intermetallic BaSr₃Ag in Pm-3m was studied in r2SCAN, where its colour CIELAB (L*) equals 81, its colour CIELAB (a*) equals -10, its colour CIELAB (b*) equals 11 and its colour CIELAB (C*) equals 15.
Within r2SCAN, the holmium osmium silicide Ho₃Os₄Si₁₃ in Pm-3n is found to have a colour CIELAB (L*) of 74, a colour CIELAB (a*) of 1, a colour CIELAB (b*) of 1 and a colour CIELAB (C*) of 2.
intermetallic Ti₂VNi in P4/mmm was studied in r2SCAN, where its colour CIELAB (L*) equals 77, its colour CIELAB (a*) equals 5, its colour CIELAB (b*) equals 7 and its colour CIELAB (C*) equals 9.
Within r2SCAN, HfTi2Si in Cmcm is found to have a colour CIELAB (L*) of 76, a colour CIELAB (a*) of 4, a colour CIELAB (b*) of 3 and a colour CIELAB (C*) of 5.
Within r2SCAN, the magnesium rhodium germanide MgRhGe₂ in Cmcm is found to have a colour CIELAB (L*) of 78, a colour CIELAB (a*) of 0.00, a colour CIELAB (b*) of 3 and a colour CIELAB (C*) of 3.
Within r2SCAN, intermetallic ZrFe₄Ir in F-43m is found to have a colour CIELAB (L*) of 81, a colour CIELAB (a*) of 1, a colour CIELAB (b*) of 4 and a colour CIELAB (C*) of 4.
Within r2SCAN, intermetallic VZnAl₂ in I-4m2 is found to have a colour CIELAB (L*) of 75, a colour CIELAB (a*) of -1, a colour CIELAB (b*) of 1 and a colour CIELAB (C*) of 2.
the strontium zinc gallium silicide SrZn₂GaSi in Imm2 was studied in r2SCAN, where its colour CIELAB (L*) equals 78, its colour CIELAB (a*) equals -5, its colour CIELAB (b*) equals -4 and its colour CIELAB (C*) equals 7.
ScZr2Cu in I4/mmm was studied in r2SCAN, where its colour CIELAB (L*) equals 79, its colour CIELAB (a*) equals 3, its colour CIELAB (b*) equals 0.00 and its colour CIELAB (C*) equals 3.
Within r2SCAN, the palladium selenide Pd₃Se₂ in Cmcm is found to have a colour CIELAB (L*) of 81, a colour CIELAB (a*) of 1, a colour CIELAB (b*) of 13 and a colour CIELAB (C*) of 13.
intermetallic MgIrPdGa in F-43m was studied in r2SCAN, where its colour CIELAB (L*) equals 78, its colour CIELAB (a*) equals 0.00, its colour CIELAB (b*) equals 7 and its colour CIELAB (C*) equals 7.
intermetallic Sr₃Ir₂Ga₃ in Cmcm was studied in r2SCAN, where its colour CIELAB (L*) equals 76, its colour CIELAB (a*) equals -4, its colour CIELAB (b*) equals 0.00 and its colour CIELAB (C*) equals 4.